{"formula": "gaseous Ru(vtms)(CO)4⁺", "case": "doublet, cation of: tetracarbonyl(vinyltrimethylsilane)ruthenium", "xc": "ωB97X-D3(BJ)", "Hirshfeld charge on the Ru atom [e]": 0.34, "Hirshfeld charge on the vinyltrimethylsilane ligand [e]": 0.26, "least positive Hirshfeld charge on one carbonyl ligand [e]": 0.09, "most positive Hirshfeld charge on one carbonyl ligand [e]": 0.12, "Hirshfeld spin population on the Ru atom": 0.61, "Hirshfeld spin population on the vinyltrimethylsilane ligand": 0.13}
{"formula": "baddeleyite-type hafnia", "case": "Lu at the Hf position next to Ti at the Hf position, charge +2, spin 3/2, about C1 symmetry, nucleus: O with 1 Ti at 1.83 Å, 1 Lu at 2.27 Å and 1 Hf at 2.32 Å, 2.55 Å from the atom with the most spin", "xc": "r²SCAN on HSE06 geometries", "net spin on the atom (in its Voronoi cell) [electrons]": 0.237}
{"formula": "initially bare Cu(100), then modified (added Cl: 7.9 per nm²)", "case": "recoil ejection of Cu from the surface, kick along the outward normal to the Cu atom, which has 8 Cu-Cu and 2 Cu-Cl bonds to the surface and lies 1.66 Å below the highest atom, 1.01 nm² cell at 0 K", "xc": "r²SCAN molecular dynamics", "remark": "this method missed its lab check on differences between elements' cohesive energies; the fragment may still share charge with the slab where its flight was stopped; it passes close to another atom", "threshold recoil energy (at which the Cu leaves as CuCl2) [eV]": 6.17}
{"formula": "amorphous In-Zn-O with In:Zn = 1:2", "case": "Zn atom (bonded to 3 O and 1 H; to 4 O without the defect; 1.72 Å from the defect) at an O vacancy holding one H (charge +1; as H on metal; the missing O was bonded to 1 In and 3 Zn; nearest metals Zn at 1.9 Å, Zn at 1.9 Å, In at 2.4 Å, Zn at 2.8 Å and In at 3.0 Å)", "xc": "r²SCAN", "remark": "such values missed their lab check; a learned potential made the glass; includes a lasting rearrangement of the glass", "quadrupole coupling C_Q of ⁶⁷Zn [MHz]": 17.1, "field-gradient asymmetry η": 0.58}
{"formula": "gaseous PMe2(SMe)", "case": "name: (methanethiolato)dimethylphosphine", "xc": "G0W0@ωB97X-D3(BJ)//ωB97X-D3(BJ)", "remark": "not checked against measurements", "binding energy of occupied level 10 (counted from the highest, with levels of like energy grouped) [eV]": 20.6, "binding energy of occupied level 11 (counted from the highest, with levels of like energy grouped) [eV]": 22.4, "binding energy of occupied level 12 (counted from the highest, with levels of like energy grouped) [eV]": 23.5, "binding energy of occupied level 13 (counted from the highest, with levels of like energy grouped) [eV]": 24.5}
{"formula": "beta-gallium(III) oxide", "case": "Fe at the Ga position next to Zn at the Ga position, charge +2, spin 3, on the Ga site with 4 O at a mean 1.84 Å and the Ga site with 6 O at a mean 2.00 Å, about C1 symmetry, nucleus: O with 2 Ga at 1.82 to 1.96 Å and 1 Fe at 1.98 Å, 1.98 Å from the atom with the most spin", "xc": "HSE", "remark": "the ground state is unsure", "net p spin on the atom (in its PAW sphere) [electrons]": 0.135}
{"formula": "clean Co(0001) surface", "case": "intact adsorbed CO, areal coverage of 1.19 per square nanometer", "xc": "r²SCAN on r²SCAN+rVV10 geometries", "work function with the adsorbate [eV]": 5.34}
{"formula": "cubic yttria", "case": "Ge at the Y position next to interstitial O, q = +1, 6-fold coordinated Y site, host Y–O bond lengths 2.25–2.33 Å", "xc": "r²SCAN", "Bader charge of O (one atom 1.0 Å from the defect's centre) [e]": -0.72, "Bader charge of O (one atom 2.0 Å from the defect's centre) [e]": -1.38, "Bader charge of O (one atom 2.1 Å from the defect's centre) [e]": -0.78, "Bader charge of O (mean over 2 atoms 2.2 Å from the defect's centre) [e]": -1.40, "Bader charge of O (one atom 2.6 Å from the defect's centre) [e]": -1.39, "Bader charge of O (one atom 2.7 Å from the defect's centre) [e]": -1.43}